DFT results

[WC] Al1 O6 Pb2 Ta1 in Fm-3m, -3% biaxial strain in the (001) plane: calculated lowest direct bandgap = 2.333 eV
[rVV10] LaBrI2 in Cmcm, +3% biaxial strain in the (010) plane, other dimensions held: strain energy per atom = 14.02 meV atom⁻¹, mean in-plane stress σ_∥ (positive = tensile) = 1.871 GPa